Q: What does rigid-ion Morse (force field) give for spinel Co$_2$O$_4$Si (+1% uniaxial strain along [001])?
A: The energy relative to the unstrained cell is 0.587 meV/atom and the uniaxial stress, positive in tension is 1.919 GPa.